Calculated properties

Compound	Functional	Valence offset (film less substrate) [eV]	Conduction offset (film less substrate) [eV]
cubic BAs(110)/orthorhombic Si2CN4(100)	r²SCAN+rVV10 with HSE06 band edges	2.48	-1.53
rock-salt KH(100)/cubic SrTiO3(100)	r²SCAN+rVV10 with HSE06 band edges	0.562	1.73
cubic AlAs(100)/tetragonal LaOCl(001)	r²SCAN+rVV10 with HSE06 band edges	3.18	-0.439
hexagonal CdSe(11-20)/trigonal Te(10-10)	r²SCAN+rVV10 with HSE06 band edges	-1.28	-0.238
orthorhombic SrCO3(001)/rocksaline MgMoN2(0001)	r²SCAN+rVV10 with HSE06 band edges	-5.85	-0.727
trigonal AgScSe2(10-10)/monoclinic PbTi3O7(001)	r²SCAN+rVV10 with HSE06 band edges	1.96	0.0286
CaFe2O4-type SrIn2O4(100)/GaSe(0001) (P63/mmc)	r²SCAN+rVV10 with HSE06 band edges	0.0136	1.71
trigonal BeF2(10-11)/cubic CaTe(100)	r²SCAN+rVV10 with HSE06 band edges	-6.74	2.31
R3m MoS2(0001) on R-3m CuAlO2(11-20)	r²SCAN+rVV10 with HSE06 band edges	0.165	-1.92
Ibam Ba2ZnSb2(011) on P-6m2 InSe(0001), fit 2	r²SCAN+rVV10 with HSE06 band edges	1.23	0.741
cubic Ag3PO4(110)/cubic ZnGa2O4(110)	r²SCAN+rVV10 with HSE06 band edges	0.776	-1.87
sillenite Bi12SiO20(110)/tetragonal AlGaAs2(100) [zincblende (110)], lattice match 2	r²SCAN+rVV10 with HSE06 band edges	-1.66	-0.0416
HfO2(011) (Pbca)/trigonal SiO2(10-10), lattice match 2	r²SCAN+rVV10 with HSE06 band edges	0.462	-1.39
cubic ZnGa2O4(110)/cubic PtP2(110), lattice match 2	r²SCAN+rVV10 with HSE06 band edges	-2.13	0.527
cubic ScPdSb(110)/tetragonal YPO4(100)	r²SCAN+rVV10 with HSE06 band edges	5.02	-2.45
monoclinic Ga2O3(100)/tetragonal CuAlSe2(101)	r²SCAN+rVV10 with HSE06 band edges	-3.42	-1.56